Calculations on a Ga atom (bonded to 5 O; 3.55 Å from the defect) at an O vacancy holding two H (charge +2; as one H on metal and a hydroxyl; the missing O was bonded to 2 In and 1 Ga; nearest metals Ga at 1.8 Å, In at 2.4 Å, Zn at 2.9 Å, In at 3.0 Å and In at 3.7 Å) in amorphous InGaZnO4 cooled from the melt at 270 K/ps with r²SCAN (remark: not checked against measurements; a learned potential made the glass; without the cell's charged background, about 0.2 eV higher per unit of positive charge; with the core hole its sign may differ) yield an initial-state Ga 1s core-level binding energy shift relative to the Ga average in the defect-free film of 0.37 eV and an initial-state Ga 1s core-level binding energy shift relative to the same atom in the defect-free structure of 0.23 eV.
With harmonic transition-state theory on rev-vdW-DF2, we obtain for the reaction Al(acac)(CH3)* → Al(acac)* + CH3* on Al-terminated RuAl(100) (acac: acetylacetonate) (remark: this method missed its lab check on barriers) a log10(kf/s⁻¹) at 200 °C of -4.3, a log10(kf/s⁻¹) at 300 °C of -1.4, a log10(kf/s⁻¹) at 400 °C of 0.8 and a log10 of the backward rate constant in site⁻¹ s⁻¹ at 300 °C and unit coverages of 4.3.
With ωB97M-V without VV10//ωB97X-D3(BJ), we obtain for gaseous Mo(CO)(NH3) (name: ammine(carbonyl)molybdenum) a total dipole moment of 8.12 D.
Calculations on the gas-phase dissociation Si(iBu)Cl2 → SiCl2 + iBu with CCSD(T)//ωB97X-D3(BJ) (remark: not checked against measurements) yield a bond strength (BDE, 0 K) of 1.94 eV.
Calculations on the reaction Ru(tmm)(CO)3 → C7H5O3Ru* + H* (by C-H scission; Ru(tmm)(CO)3 = tricarbonyl(trimethylenemethane)ruthenium) at a full inhibitor layer of 3-hexyne (bound by hexyne → C6H9* + ½ H2; 3.4 per nm²) on W(110) (clean surface) (1.48 nm² cell, gas at 10 Pa) with transition-state theory on r²SCAN+rVV10 (remark: not checked against measurements; the top may be a constrained point on the way into the layer; with estimated vibrations) yield a log10(ν / s⁻¹) of the reaction out of the adsorbed state at 250 °C of 10.3 and a log10 of the rate constant from the adsorbed state in s⁻¹ at 250 °C of -17.6.
Calculations on wurtzite-structure AlN containing 8.33 at.% zinc and 8.33 at.% hafnium relative to total cations ((0001) film at +2% biaxial strain, one quasi-random Al40Zn4Hf4N48 cell, single domain) with r²SCAN+rVV10 (remark: not checked against measurements) yield an elastic stiffness coefficient c11 (Voigt notation) of 333 GPa, an elastic stiffness coefficient c12 (Voigt notation) of 120 GPa, an elastic stiffness coefficient c13 (Voigt notation) of 113 GPa, an elastic stiffness coefficient c33 (Voigt notation) of 269 GPa and an elastic stiffness coefficient c44 (Voigt notation) of 116 GPa.
With RPBE//rev-vdW-DF2, we obtain for Si2H6(ads) → 2 SiH3(ads) on Mo(110) with 5.3 preadsorbed Cl atoms per nm² (1.12 nm² cell) (remark: the layer rearranges into a higher form than its reference, and a lower one may exist) a reverse Ea relative to isolated adsorbed products of 1.18 eV and a transition-state energy relative to the gas-phase reactant of -0.80 eV.
Calculations on a single Mo adatom on Ru(10-10) with GGA-PBEsol yield a d_min(adatom–Ru) at the saddle point of the lowest-energy hopping path of 2.26 Å, a height above the topmost atom of the clean surface at the saddle point of the lowest-barrier hop of 1.39 Å, a Bader charge at the saddle point of the lowest-barrier hop of 0.47 e and an adatom local spin magnetic moment, magnitude, by Hirshfeld analysis at the saddle of the minimum-barrier hop of 0.00 Bohr magnetons.
With CCSD(T)//ωB97X-D3(BJ), we obtain for the gas-phase dissociation GaMe(SH) → GaMe + SH (remark: not checked against measurements) a bond strength (BDE, 0 K) of 1.98 eV.
Calculations on a pair of neutral Ne and Ga atoms in vacuum (lowest electronic state found, head-on collision, by centre-of-mass energy) with scalar-relativistic Hartree-Fock (remark: not checked against measurements) yield a r_min at 1 eV of 2.035 Å, a r_min at 3 eV of 1.667 Å, a r_min at 10 eV of 1.342 Å, a r_min at 30 eV of 1.102 Å, a r_min at 100 eV of 0.862 Å and a r_min at 300 eV of 0.634 Å.
Calculations on the gas-phase reaction HfCl3(OCH2CF3) → HfCl3 + OCH2CF3 with a collision-limit estimate on ωB97M-V//PBE0-D3(BJ) (remark: not checked against measurements) yield a log10 of an upper bound on the high-pressure rate constant in s⁻¹ at 200 °C of -36.9, a log10 of an upper bound on the high-pressure rate constant in s⁻¹ at 300 °C of -27.1 and a log10 of an upper bound on the high-pressure rate constant in s⁻¹ at 400 °C of -20.1.
Calculations on a free-standing (100) slab of tetragonal (P42/nmc) HfO2 with 5 cation layers (indexed on a 3.6 × 3.6 × 5.2 Å cell, bare) with HSE06 on r²SCAN+rVV10 geometries (remark: not checked against measurements) yield a surface energy (mean of both faces) of 1.60 J m⁻², an energy with respect to the bulk monoclinic (P21/c) phase of 890.5 meV per cation, a bulk energy of the parent phase with respect to monoclinic P21/c bulk of 154.7 meV per cation and a magnitude of the vacuum-level step across the film of 0.00 eV.
With r²SCAN, we obtain for tin-doped SiGe (F-43m) with a dopant concentration of 2.2×10²⁰ atoms/cm³ (0.926% of the silicon replaced) (ordered alloy, periodic array of neutral dopants, at the undoped r2SCAN lattice, no spin-orbit coupling) (remark: not checked against measurements) a v_doped/v_undoped (conduction band velocity, supercell folding corrected, at the filling level for one electron per dopant) of 1, a Bloch character of the unfolded conduction band at the filling level for one electron per dopant atom of 99 %, a tin admixture in the conduction band at the level reached if each dopant gave one electron of 0.4 % and a replaced-atom character of the undoped conduction band at the energy corresponding to a filling of one electron per dopant of 0.4 %.
Calculations on the gas-phase reaction BH2(NEtMe) → BH2 + NEtMe with a collision-limit estimate on ωB97M-V//PBE0-D3(BJ) (remark: not checked against measurements) yield a log10 of an upper bound on the high-pressure rate constant in s⁻¹ at 200 °C of -42.0, a log10 of an upper bound on the high-pressure rate constant in s⁻¹ at 300 °C of -31.3 and a log10 of an upper bound on the high-pressure rate constant in s⁻¹ at 400 °C of -23.8.
Calculations on H loss from adsorbed Mo(NH2)F3 to give Mo(NH)F3* and H* on β-Mo2N(001) with Mo/N termination with r²SCAN+rVV10//rev-vdW-DF2 (remark: the same calculation in rev-vdW-DF2 missed its lab check; may include the slab's own magnetism; the program warned about an electronic state) yield an Ea from the adsorbed reactant of 1.45 eV.
Calculations on the reaction O-SiI3* + H → O-SiI2* + HI (ligand's removal by a hydrogen atom; following O-H* + SiI4 → O-SiI3* + HI; the grafted Si is bonded to one O of the surface) on α-cristobalite SiO2(101) at a hydroxyl coverage of 4.9 nm⁻² (one OH per silanol Si) (1.63 nm² cell) with r²SCAN+rVV10 (remark: not checked against measurements; no saddle was found) yield an activation barrier (from the start of the path) of 0.00 eV and an overall activation energy (maximum energy increase from any state to any later state, including desorption) of 0.37 eV.